{"compound": "ZrO₂(110) [Fm3̄m]/Ni(110) [Fm3̄m] interface", "method": "r2SCAN+rVV10", "remark": "an idealized interface; this method failed its lab check", "inverse interfacial capacitance density at fixed ionic positions [m²/F]": -0.3, "frozen-ion interfacial contribution to the equivalent oxide thickness [Å]": -0.1}
{"compound": "CuZn(110) on V-ended V2AlC(0001) (211 MAX structure)", "method": "r2SCAN+rVV10", "W_sep [J/m²]": 4.10, "W_adh (upper limit 2 × metal surface energy) [J/m²]": 3.23, "θc [degrees]": 0, "equilibrium interfacial distance d0 [Å]": 2.18}
{"compound": "Ge with an amorphous Mg₀.₉Hf₀.₁O₁.₁ overlayer", "method": "r2SCAN", "remark": "a learned potential made the glass; this method failed its lab check", "mass density of the insulator [g/cm3]": 3.921, "high-frequency dielectric constant of the insulator": 3.063}
{"compound": "TaB₂(101̄1) [P6/mmm]/Mg(0001) [P6₃/mmc] interface", "method": "r2SCAN+rVV10", "W_sep [J/m²]": 1.96, "closest atomic contact across the interface [Å]": 2.33, "ΔΦ (TaB₂ relative to Mg) [eV]": 0.60}